Within LAK on r²SCAN geometries, an O atom (bonded to 1 In and 2 Ga; 2.32 Å from the defect) at interstitial H (charge +1; as a hydroxyl; nearest metals Zn at 2.5 Å, Ga at 2.5 Å, In at 2.6 Å, In at 3.4 Å and In at 3.4 Å) in am-InGaZnO4 (remark: such values missed their lab check; a learned potential made the glass) is found to have an electric quadrupole coupling constant C_Q of the O-17 nucleus of 6.21 MHz. Within r2SCAN meta-GGA, an O atom (bonded to 3 Ga; 3.60 Å from the defect) at interstitial H (charge +1; as a hydroxyl; nearest metals Zn at 2.4 Å, In at 2.5 Å, In at 2.8 Å, Ga at 2.9 Å and Zn at 2.9 Å) in amorphous In-Ga-Zn oxide (In:Ga:Zn = 1:3:2) (remark: such values missed their lab check; a learned potential made the glass) is found to have an electric quadrupole coupling constant C_Q of the O-17 nucleus of 4.23 MHz and a ηQ of 0.11. Within r2SCAN meta-GGA, an O atom (bonded to 4 In; 2.49 Å from the defect) at an O vacancy holding one H (charge -1; as H on metal; the missing O was bonded to 3 In; nearest metals In at 1.4 Å, In at 2.1 Å, In at 2.3 Å, Zn at 2.9 Å and Zn at 3.3 Å) in a-In–Ga–Zn–O with cation ratio In:Ga:Zn = 4:2:3 (remark: such values missed their lab check; a learned potential made the glass; it may ionize in a larger cell; metals trap two of the electrons, and in HSE06 such forms are almost never as stable as charge +1) is found to have an electric quadrupole coupling constant C_Q of the O-17 nucleus of 2.42 MHz and a ηQ of 0.85. Within r2SCAN meta-GGA, an O atom (bonded to 1 In and 3 Zn; 3.29 Å from the defect) at interstitial H (charge -1; as H on metal; nearest metals Ga at 1.6 Å, Zn at 2.1 Å, In at 3.1 Å, Zn at 3.2 Å and In at 3.3 Å) in a-In–Ga–Zn–O with cation ratio In:Ga:Zn = 3:1:2 (remark: such values missed their lab check; a learned potential made the glass; usually not the lowest form at this charge; includes a lasting rearrangement of the glass) is found to have an electric quadrupole coupling constant C_Q of the O-17 nucleus of -1.39 MHz and a ηQ of 0.45. Within HSE06 on r²SCAN geometries, an O atom (bonded to 3 In and 1 Ga; 2.58 Å from the defect) (the higher in coupling of 2 such) at an O vacancy holding one H (charge +1; as H on metal; the missing O was bonded to 2 In and 2 Ga; nearest metals Ga at 2.1 Å, In at 2.2 Å, In at 2.2 Å, Ga at 2.4 Å and In at 3.5 Å) in a-In–Ga–Zn–O with cation ratio In:Ga:Zn = 3:2:1 (remark: such values missed their lab check; a learned potential made the glass) is found to have an electric quadrupole coupling constant C_Q of the O-17 nucleus of 3.02 MHz.